Calculated properties

Compound & Symmetry & Case & Theory & Remark & Result \\
\hline
F in place of one N atom in the top plane of the TiN(100) surface & - & structural relaxation displaces fluorine from the site & BEEF-vdW on rescaled rev-vdW-DF2 geometries & the same calculation in rev-vdW-DF2 missed its lab check on pure metals & substitution energy (F taken from gaseous HF minus ½ H2, N returned to gaseous NH3 minus 3/2 H2) 0.12 eV; energy of segregation from the corresponding site 4.3 Å deep to this site (negative if favorable) -1.33 eV \\
clean (0001) surface of ruthenium in comparison with amorphous TiO$_{2}$ bearing 4.1 OH per square nanometer & - & initial uptake of bis(ethylcyclopentadienyl)ruthenium after the inhibitor butanal (100 Pa; a layer with a one-molecule gap in each cell wherever it stays), P$_{prec}$ = 10 Pa & transition-state theory on r2SCAN+rVV10 (no better than guessing on published processes) & this method missed its lab check on sticking probabilities; first steps on ideal surfaces, not a film's selectivity; one patch of a glass that a learned potential made; this approach missed its lab check on selectivity; uptake on Ru(0001) may be too high; uptake on TiO2 is rough & log10 of the ratio of the uptake rate on Ru(0001) to that on TiO$_{2}$ at 250 °C 11.3; log10 of the ratio of the uptake rate on Ru(0001) to that on TiO$_{2}$ at 350 °C 9.8 \\
beta-Ga2O3 & C2/m & Cr on Ga's site, charge 0, spin 3/2, on the Ga site with 6 O at a mean 2.00 Å, about Cs symmetry, nucleus: Ga with 6 O at 1.94 to 2.08 Å, 3.08 Å from the atom with the most spin, mean of 2 alike & r2SCAN on HSE06 geometries & - & ⁶⁹Ga quadrupolar coupling constant C$_{Q}$ 10.3 MHz; net spin within the atom's Voronoi cell 0.004 electrons \\
gas-phase dissociation Rh(CO)(PMe3) → Rh(CO) + PMe3 & - & - & ωB97M-V//ωB97X-D3(BJ) & not checked against measurements & bond dissociation energy (BDE) at 0 K 1.70 eV \\
the gas-phase dissociative ionization e⁻ + tBuSH → tBu⁺ + SH + 2 e⁻ & - & parent molecule: tert-butanethiol & PBE0-D3(BJ)//ωB97X-D3(BJ) & not checked against measurements & thermodynamic energy threshold E$_{thr}$ at 0 K 9.64 eV \\
Al & Fm-3m & Ru-F pair (Ru on Al's site and F off-centre on a vacant Al site), 108-site supercell & PBEsol on rescaled r2SCAN geometries & not checked against measurements; takes r2SCAN's k-mesh correction, which is too large for this functional; may include binding to the vacancy beside F; may not be converged with the k-mesh; only an order of magnitude, with no vibrational entropy & log10 of the equilibrium association constant K = [XY]/([X][Y]) in dilute solution at 100 °C (pair and free-solute concentrations per host atom) 3.3; log10 of the equilibrium association constant K = [XY]/([X][Y]) in dilute solution at 400 °C (pair and free-solute concentrations per host atom) 2.3 \\
diamond cubic Si & - & Au–N complex (Au$_{\mathrm{Si}}$–N$_{\mathrm{Si}}$), charge -1, Cs symmetry, local vibrational mode: the 2nd highest of 2 & r2SCAN & - & harmonic wavenumber 655 cm⁻¹; harmonic vibrational frequency (64-site supercell, single k-point) 631 cm⁻¹; localised-mode wavenumber in the harmonic approximation for ¹⁵N rather than ¹⁴N on the defect's N site 638 cm⁻¹; harmonic frequency with one ²⁸Si atom 1.84 Å from the defect's N replaced by ³⁰Si 653 cm⁻¹ \\
gas-phase reaction TaH3 → TaH2 + H & - & - & PBE0-D3(BJ) & spin-orbit coupling is treated only roughly & Ta-H bond length to the leaving ligand in the reactant 1.788 angstrom; total Mayer-Wiberg bond order to the leaving ligand 0.89; relaxed force constant of the dissociating bond 192 N/m; net charge on the dissociating ligand in the undissociated reactant from Bader analysis -0.52 e; electronic dissociation energy with fragments kept at their geometries in the reactant 312 kJ/mol \\